Simulation summary

- monoclinic In$_3$GaSe$_4$ (P2$_1$/m), sheet, 1 layer thick: PBE+D3(BJ) (remark: doubtful) electron affinity 4.4 eV
- monoclinic Zn$_4$Se$_2$STe (Pm), neutral antisite tellurium on the selenium sublattice (TeSe) (site 1 of 2), 32-atom simulation cell: HSE06 calculated width of the largest electronic gap close to E$_F$ 1.954 eV, calculated HOMO-LUMO gap 1.954 eV
- monoclinic CaY$_2$Se$_4$ (P2/m): PBEsol cell volume per atom 27 A^3/atom
- trigonal Cu$_2$Al$_3$(0001) (P$\bar{3}$m1), 15.2 Å thin film: revPBE WF 4.2 eV
- trigonal Si$_6$Ge$_5$Sn (P3m1), neutral interstitial tin (Sn$_{\mathrm{i}}$), 36-atom cell, μ$_i$ = μ$_i$(pure element): r2SCAN (remark: doubtful: it includes the strain energy of another functional's geometry) defect formation enthalpy ΔH$_f$ 3.4 eV
- MoP (P-6m2), (11-20) surface, 11.3 Å film: LDA WF 5.0 eV
- monoclinic W$_2$MoS$_3$Se$_3$ (Cm): vdW-DF-cx harmonic average of the effective mass of holes over crystal directions 0.763 m_e
- hexagonal NaNbS$_2$(10$\bar{1}$0) (P6$_3$/mmc), 8.9 Å thin film: PBE calculated E$_g$ 0.0 eV
- tetragonal BaFe2As2 (I4/mmm), (101) surface, 3.8 Å film: PET-OMat-S (machine-learned potential) surface energy 0.8 J/m²
- AlSb (aluminium antimonide), (110) film, thickness of about 13 Å, with substitution of the outermost Sb by P: PBE electron affinity 4.4 eV
- hexagonal ZrMoN$_2$ (P$\bar{6}$m2), neutral interstitial oxygen atom (O$_{\mathrm{i}}$), 32-atom simulation cell: PBEsol mean density of states in a window of roughly ±0.4 eV centred on E$_F$ 0.439 states/eV per atom
- CuPt-ordered Ga$_2$PAs(11$\bar{2}$0), 7.8 Å thin film: HSE06@PBE electron affinity 3.7 eV
- PbSnS2 (P21/m), sheet, 3 layers: GLLB-SC harmonic average of the effective mass of holes over crystal directions 0.294 m_e
- tetragonal Sn$_3$Si(110) (I$\bar{4}$2d), 5.6 Å thin film: SevenNet-l3i5 (machine-learned potential) surface energy 0.2 J/m²
- rhombohedral NaLiNb$_2$O$_6$ (R3): PBE cell volume per atom 12 A^3/atom
- monoclinic Ag$_3$In$_4$Sb (Pm): PBEsol mean density of states in a window of roughly ±0.4 eV centred on E$_F$ 0.355 states/eV per atom
- orthorhombic Al$_4$TaNb$_3$O$_{16}$ (Immm), neutral aluminum vacancy defect (VAl) (site 2 of 2), 24-atom simulation cell: LDA (remark: doubtful: the moment doesn't fit the electron count, so bands are partly filled on this k-mesh) cell spin magnetic moment 2.563 μB, maximum site-projected spin moment 0.432 μB
- orthorhombic InGaP$_2$(100) (Pmn2$_1$), 10.0 Å thin film: PBE+D3(BJ) (remark: doubtful: it includes the strain energy of another functional's geometry) surface energy 0.9 J/m²
- cubic Li$_2$PdGa(110) (F$\bar{4}$3m), 12.8 Å thin film: PBEsol avg. NN distance r$_{NN}$ 2.544 Å, slab thickness d between the centres of the outermost atoms 11.25 Å, separation of the closest pair of atoms 2.476 Å
- rock-salt lanthanum monoselenide(001), 18.3 Å thin film: PBE+SOC WF 2.4 eV
- orthorhombic RuCu$_2$Al$_6$ (Cmmm), lead incorporated on the aluminum sublattice (PbAl) (next to 2 Cu and 2 Ru), 4.17% Pb substitution: PBEsol cell length a 5.808 Å, cell parameter along the b axis 17.50 Å, c lattice constant 5.823 Å, average nearest-neighbor distance at the 4-coordinate dopant site 2.634 Å, atomic volume change ΔΩ/Ω$_0$ 1.768 %
- trigonal BaNa$_2$S$_2$(11$\bar{2}$0) (P$\bar{3}$m1), 9.1 Å thin film: PBE (remark: doubtful: it includes the strain energy of another functional's geometry) surface energy 0.5 J/m²
- trigonal HfO$_2$ (hafnium(IV) oxide) (P$\bar{3}$m1), sheet, 3L: LDA electron affinity 3.4 eV [experiment: HfO2 (phase not stated): electron affinity 2.5 eV]
- Si (elemental silicon), (111) surface, 15.8 Å slab, dangling bonds saturated with H: revTPSS ionization energy 4.8 eV
- rhombohedral SnPS$_3$ (R$\bar{3}$), sheet, 1 layer thick: r2SCAN+rVV10 avg. NN distance r$_{NN}$ 2.199 Å, height difference Δz between the highest and lowest atoms 3.333 Å, cell length a 6.574 Å
- zinc-blende CdSe (F-43m), (110) surface, 8.6 Å film: PBEsol ionization energy 5.7 eV [experiment: CdSe (phase not stated): ionisation energy 6.62 eV (single crystal, (110) face, 1x1 surface)]
- Ga4AlAs5 (Cm), (010) surface, 6.0 Å film: PBEsol electron affinity 4.9 eV
- TiCuAl (P3m1), Zn substituting for Cu, 25% Zn: PBE cell length a 2.783 Å, c lattice constant 6.823 Å, average nearest-neighbor distance at the 12-coordinate dopant site 2.772 Å, atomic volume change ΔΩ/Ω$_0$ 1.703 %
- skippenite (Bi$_2$Se$_2$Te) (R$\bar{3}$m), sheet, 3L: LDA electron affinity 5.1 eV
- trigonal HfTaNbC$_3$ (P3m1): PW91 mean density of states in a window of roughly ±0.4 eV centred on E$_F$ 0.293 states/eV per atom
- layered lithium cobalt dioxide(11$\bar{2}$0), 5.6 Å thin film: PBEsol avg. NN distance r$_{NN}$ 1.868 Å, slab thickness d between the centres of the outermost atoms 4.086 Å, separation of the closest pair of atoms 1.832 Å
- cubic KRbHfCl$_6$ (F$\bar{4}$3m): LDA mean electronic dielectric constant ε$_∞$ 2.846, static refractive index n(0) averaged over directions 1.687, Δn (n$_e$ − n$_o$) 0.000